Sr3Au2O4Cl2 (I4/mmm) | optB86b-vdW | mean atomic volume: 17.8 Å³/atom
Ra₃Pt₂ (R3̄m) | r2SCAN | mean atomic volume: 44.0 Å³/atom